Calculated properties

We ran PBEsol on HSE06 geometries on a defect pair of oxygen-site nitrogen and oxygen-site nitrogen in alpha-quartz GeO2 (P3_121, #152) (charge +1, spin 1/2, about C1 symmetry, nucleus: Ge with 3 O at 1.71 to 1.74 Å and 1 N at 1.92 Å, 2.72 Å from the atom with the most spin) and found that its ⁷³Ge NQCC (eQV_zz/h) is -33.5 MHz and its Voronoi spin population of the atom is 0.004 electrons. When a defect pair of aluminum-site calcium and aluminum-site germanium in wurtzite AlN (P6_3mc, #186) (charge -1, spin 1/2, about C1 symmetry, nucleus: Ge with 4 N at 1.88 to 2.01 Å, part of the defect and with the most spin) is calculated with DD-PBE0 on HSE06 geometries (remark: this charge is never the stable one), the ⁷³Ge NQCC (eQV_zz/h) is 48.8 MHz and the Voronoi spin population of the atom is 0.284 electrons. We ran PBEsol on HSE06 geometries on a defect pair of yttrium-site germanium and an oxygen vacancy in C-type O3Y2 (charge 0, spin 1/2, on the Y site with 6 O at a mean 2.28 Å, about C1 symmetry, nucleus: Ge with 2 O at 1.92 Å, part of the defect and with the most spin) (remark: this charge is never the stable one) and found that its ⁷³Ge NQCC (eQV_zz/h) is 32.4 MHz and its Voronoi spin population of the atom is 0.351 electrons.